Simulation summary

InTe (space group Fm-3m, No. 225) / DFT (r2SCAN) / total magnetic moment per atom 0.0 Bohr magnetons per atom
Sr2TaN3 (space group Cmc21, No. 36) / r2SCAN+rVV10 / total magnetic moment per atom 0.0 Bohr magnetons per atom
CdHfO3 (space group R3c) / DFT (r2SCAN) / total magnetic moment per atom 0.0 Bohr magnetons per atom
Sc2ZrAs (space group I-4) / DFT (r2SCAN) (remark: the magnetic order is undecided) / total magnetic moment per atom 0.2 Bohr magnetons per atom
Mg2AuAl3 (space group P63/mmc, No. 194) / DFT (PBEsol) / total magnetic moment per atom 0.0 Bohr magnetons per atom
HgP4 (space group P2/m, No. 10) / r2SCAN+rVV10 / total magnetic moment per atom 0.0 Bohr magnetons per atom
RbTeO3 (space group R3m, No. 160) / DFT (r2SCAN) / total magnetic moment per atom 0.0 Bohr magnetons per atom
CuGe2P2 (space group I41/amd, No. 141) / DFT (r2SCAN) / total magnetic moment per atom 0.0 Bohr magnetons per atom